According to dielectric-dependent r2SCAN hybrid on r2SCAN geometries, B interstitial at the 30° Shockley partial dislocation in elemental silicon in Fd-3m (Burgers vector 1/6⟨112⟩, line along ⟨110⟩, glide plane (111), core structure: glide set, with its core atoms paired along the line, one defect per 15.4 Å of line) (remark: the same calculation in r2SCAN missed its lab check) has a binding energy to the dislocation (positive = attractive) for a mid-gap Fermi level, charge state 0 at the core and +1 in the bulk of 1.11 eV.

At the dielectric-dependent r2SCAN hybrid on r2SCAN geometries level, H_i at the 30° C-core Shockley partial in the basal plane of carborundum in P6₃mc (4H polytype, Burgers vector 1/3⟨1-100⟩, line along ⟨11-20⟩, glide plane (0001), core structure: glide set, with its core atoms paired along the line, one defect per 12.3 Å of line) (remark: the same calculation in r2SCAN missed its lab check in Si; the core shifts or is rebuilt, so it depends on the defects' spacing) shows a binding energy to the dislocation (positive = attractive) for a mid-gap Fermi level, charge state 0 at the core and +1 in the bulk of 2.89 eV.

At the DFT-r2SCAN level, P on Ga's site at the As core of the 90° Shockley partial in GaAs in F-43m (Burgers vector 1/6⟨112⟩, line along ⟨110⟩, glide plane (111), core structure: glide set, with the double-period reconstruction, one defect per 16.0 Å of line) (remark: this method missed its lab check in Si; the core shifts or is rebuilt, so it depends on the defects' spacing; includes the potential of a charged line, which depends on the cell) shows a binding energy to the dislocation (positive = attractive) for a mid-gap Fermi level, charge state -1 at the core and +2 in the bulk of 1.26 eV.